Computed values

## amorphous form of Ga₂O₃, O atom (bonded to 3 Ga; 2.24 Å from the defect) at an O vacancy (charge +2; the missing O was bonded to 3 Ga; nearest metals Ga at 1.7 Å, Ga at 2.1 Å, Ga at 2.8 Å, Ga at 3.1 Å and Ga at 3.6 Å)
HSE06 on r2SCAN geometries results
remark: such values missed their lab check; a learned potential made the glass; includes a lasting rearrangement of the glass; the sign means little, as η is near 1
quadrupole coupling C_Q of ¹⁷O: -3.80 MHz

## uncovered (110) face of molybdenum, band of the in-plane vibration of H bonded to three Mo (mixed with the up-and-down vibration of H bonded to three Mo; the higher in wavenumber of 2 such; one mode per cell) at the reacting site after the step Et* → CH2=CH2* + H* (earlier: Et is adsorbed alone), cell area 1.1 nm²
rev-vdW-DF2 results
remark: such values missed their lab check in r2SCAN+rVV10; the product may have lower forms
harmonic wavenumber: 828 cm-1